Simulation summary

Formula & Space group & System & Theory & Remark & Result \\
\hline
MgYRh4 & F-43m & - & PET-OMAD-S (machine-learned potential) & - & incompressibility 165 GPa \\
W-Mn compound W$_{3}$Mn & No. 225 & - & OFR2 & - & computed band gap 0.00 eV \\
Nb-Ru-Al compound NbRu$_{2}$Al & No. 225 & - & DFT-PBEsol & without LO-TO splitting & highest phonon wavenumber at q = 0 (without LO–TO splitting) 308 cm-1 \\
Ru$_{6}$GeSi$_{2}$ & No. 174 & - & DFT-HSE06 & doubtful: it includes the strain energy of another functional's geometry & heat of formation -0.33 eV/atom \\
Pd2SeS3 & P-3m1 & - & DFT (LDA) & - & average DOS within approximately ±0.4 eV of the Fermi level 0.358 states/eV per atom \\
barium magnesium oxide BaMg$_{2}$O$_{3}$ & No. 71 & at 2 GPa & DFT-PBEsol & without LO-TO splitting & highest phonon wavenumber at q = 0 (without LO–TO splitting) 533 cm-1 \\
Sc-Ag-Sn compound ScAgSn & No. 187 & fixed ScAgGa cell & optB88-vdW & - & average DOS within approximately ±0.2 eV of the Fermi level 0.556 states/eV per atom; ⟨v$_{F}$⟩ 4.656 10⁵ m/s \\
LiZrIrSi & F-43m & - & PET-OMat-S (machine-learned potential) & - & heat of formation -0.82 eV/atom \\